We ran r2SCAN+rVV10 on Fm-3m Ag(111) on P63/mmc Li3P(10-10) and found that its minimum atom–atom distance between film and substrate is 2.42 Å and its interfacial dipole shift is 2.28 eV.

When cubic CdS(110) with a CoGa₃(001) overlayer is calculated with r2SCAN+rVV10, the minimum atom–atom distance between film and substrate is 2.22 Å and the interfacial dipole shift is 0.206 eV.

We ran r2SCAN+rVV10 on P63/mmc PtSb(10-11) on P42/mnm SnO2(110), fit 2 and found that its minimum atom–atom distance between film and substrate is 2.07 Å and its interfacial dipole shift is -1.42 eV.

We ran r2SCAN+rVV10 on Sr₃GaN₃(0001) with a Pt(111) overlayer and found that its minimum atom–atom distance between film and substrate is 2.21 Å and its interfacial dipole shift is 3.11 eV.

When TbNiSb(100) with a TiN(100) overlayer is calculated with r2SCAN+rVV10, the minimum atom–atom distance between film and substrate is 1.86 Å and the interfacial dipole shift is -0.807 eV.

We ran r2SCAN+rVV10 on Bi₂Te₃(0001) with an Au(111) overlayer and found that its minimum atom–atom distance between film and substrate is 2.75 Å and its interfacial dipole shift is 0.812 eV.

When Ba₅Ta₄O₁₅(0001) with an Al(111) overlayer, coincidence cell 2 is calculated with r2SCAN+rVV10, the minimum atom–atom distance between film and substrate is 1.81 Å and the interfacial dipole shift is 1.78 eV.

When Ca₃Ti₂O₇(100) with a Ni₃Ge(100) overlayer is calculated with r2SCAN+rVV10, the minimum atom–atom distance between film and substrate is 1.92 Å and the interfacial dipole shift is 2.98 eV.